{"formula": "HfTiSi2O8", "sg": "Pm", "xc": "HSE06", "cell parameter a [Å]": 4.400, "cell parameter along the b axis [Å]": 2.891, "lattice parameter c [Å]": 8.994}
{"formula": "anti-CdI2-type dititanium oxide", "case": "Al_{Ti} defect, on 1 of 18 sublattice sites", "xc": "r2SCAN", "cell parameter a [Å]": 2.937, "lattice parameter c [Å]": 4.834, "average distance from the impurity site to the 3 nearest atoms [Å]": 2.211, "per-atom volume change ΔV/V0 [%]": -0.548}
{"formula": "Ti6GeSi2", "sg": "P31m", "xc": "r2SCAN", "cell parameter a [Å]": 6.901, "lattice parameter c [Å]": 3.460}
{"formula": "Y4SiGeTe2", "sg": "P2/m", "case": "Se_{Te} defect (site 1 of 2), on 1 of 8 sublattice sites", "xc": "r2SCAN", "cell parameter a [Å]": 7.326, "cell parameter along the b axis [Å]": 4.229, "lattice parameter c [Å]": 7.481, "average distance from the impurity site to the 6 nearest atoms [Å]": 3.081, "per-atom volume change ΔV/V0 [%]": -1.131}
{"formula": "ordered Mg0.75Hg0.25Te", "sg": "P-43m", "case": "P_{Te} defect, on 1 of 16 sublattice sites", "xc": "r2SCAN", "cell parameter a [Å]": 6.449, "average distance from the impurity site to the 4 nearest atoms [Å]": 2.491, "per-atom volume change ΔV/V0 [%]": -1.959}
{"formula": "Mg3Y3CuGe2 (magnesium yttrium copper germanide)", "sg": "P-62m", "xc": "r2SCAN", "cell parameter a [Å]": 7.220, "lattice parameter c [Å]": 4.283}
{"formula": "YRu6As4", "sg": "P-6m2", "case": "Si substituting for As (9-fold site), 1 in 12", "xc": "r2SCAN", "cell parameter a [Å]": 7.117, "lattice parameter c [Å]": 3.819, "average distance from the impurity site to the 9 nearest atoms [Å]": 2.480, "per-atom volume change ΔV/V0 [%]": -0.561}
{"formula": "Ba3Ag2", "sg": "R-3", "case": "Li substituting for Ag, 1 in 12", "xc": "r2SCAN", "cell parameter a [Å]": 10.58, "lattice parameter c [Å]": 19.43, "d_avg (doped site to nearest atom) [Å]": 2.840, "per-atom volume change ΔV/V0 [%]": 1.370}
{"formula": "ordered InP0.8Sb0.2", "case": "(010) slab, ≈11-Å-thick layer, film plane {110} in the underlying cubic frame", "xc": "PBEsol", "cell parameter a [Å]": 4.244, "cell parameter along the b axis [Å]": 5.994, "mean nearest-neighbour distance [Å]": 2.561, "geometric thickness (center to center of the outermost atoms) [Å]": 9.031}
{"formula": "LiBeSb (lithium beryllium antimonide)", "sg": "Cmc2_1", "case": "Cd_{Li} defect, on 1 of 8 sublattice sites", "xc": "r2SCAN", "cell parameter a [Å]": 4.214, "cell parameter along the b axis [Å]": 7.302, "lattice parameter c [Å]": 6.839, "average distance from the impurity site to the 14 nearest atoms [Å]": 3.084, "per-atom volume change ΔV/V0 [%]": 3.614}
{"formula": "GeSnSeTe", "sg": "Cm", "xc": "PBEsol", "cell parameter a [Å]": 7.247, "cell parameter along the b axis [Å]": 4.181, "lattice parameter c [Å]": 14.12, "crystallographic density Dx [g/cm³]": 6.270, "mean nearest-neighbour distance [Å]": 2.854, "avg. distance from Se to its 6 NNs [Å]": 2.952}
{"formula": "Ga4Al4NP7", "sg": "P1", "case": "Hg_{Ga} defect (site 3 of 4), on 1 of 8 sublattice sites", "xc": "r2SCAN", "cell parameter a [Å]": 3.809, "cell parameter along the b axis [Å]": 6.567, "lattice parameter c [Å]": 12.63, "average distance from the impurity site to the 4 nearest atoms [Å]": 2.526, "per-atom volume change ΔV/V0 [%]": 1.788}